| Crystal | Symmetry | Case | Method | Remark | Result |
|---|---|---|---|---|---|
| Sr4NiO6 | #167 | - | r²SCANh | doubtful | calculated widest DOS gap near the Fermi level E_F 2.530 eV |
| HfNAt | #59 | sheet, 2-layer slab | HSE06+D3 | - | average nearest-neighbor distance ⟨d_NN⟩ 2.421 Å; thickness excluding van der Waals radii 16.24 Å; mean spacing of neighbouring layers 9.863 Å |
| MgLa2P2 | - | (100) film, roughly 12 angstroms thick, using the ordered phase's crystallographic axes, outermost lanthanum atoms replaced by yttrium | HSE12s | - | calculated band-gap energy 0.00 eV |
| Co2PtTe4 | I41/amd | P substituting for Te, 1 in 16 | r²SCAN | - | substitution energy E_sub 0.42 eV |
| Ta8Nb2C7S | #8 | closely spaced impurity pair | HISS | doubtful: it includes the strain energy of another functional's geometry | pair interaction energy (negative = attractive) -0.638 eV |
| Hf2Zr5NbN8 | #10 | - | r²SCAN | - | a-axis length 6.441 Å; lattice parameter b 4.548 Å; unit-cell edge length c 7.200 Å |
| In8Se7S | P3m1 | neutral F interstitial, 48-atom cell | r²SCAN+D4 | doubtful: the moment doesn't fit the electron count, so bands are partly filled on this k-mesh | total spin moment m_s of the cell 0.556 μB; maximum site-projected spin moment 0.046 μB |
| LaHg2Tl | #225 | neutral point defect V_{Tl}, 32-atom host supercell | PBEsol | - | density of states within about 0.4 eV of the Fermi energy 0.453 states/eV per atom |
| LaIrRhSb2 | #129 | (100) face, film thickness 9.1 Å | r²SCAN | - | density of states within about 0.2 eV of the Fermi energy 0.568 states/eV per atom |
| ordered Hg0.4Zn0.6Se0.2Te0.8 | #160 | (11-20) face, film thickness 4.4 Å | r²SCAN | - | surface energy γ 0.19 J m-2 |
| ordered InP0.6Sb0.4 | #5 | - | optPBE-vdW | - | calculated band-gap energy 0.00 eV |
| CdAl2S3Se | #1 | - | HSE06 | - | a-axis length 5.636 Å; lattice parameter b 5.699 Å; unit-cell edge length c 6.473 Å |
| ordered Mg0.25Hg0.5Zn0.25S | #160 | (11-20) face, film thickness 6.0 Å | HISS | - | conduction band minimum below the vacuum level 3.70 eV |
| Nb2VGe6 | #21 | - | PBEsol | - | density of states within about 0.4 eV of the Fermi energy 0.414 states/eV per atom |
| Sb10Se3 | R-3m | neutral Se vacancy (3-fold site), 52-atom cell | MS1 | - | density of states within about 0.4 eV of the Fermi energy 0.236 states/eV per atom |
| MgMn2O8 | #164 | sheet, 2-layer slab | HSE06+D3 | - | conduction band minimum below the vacuum level 6.35 eV |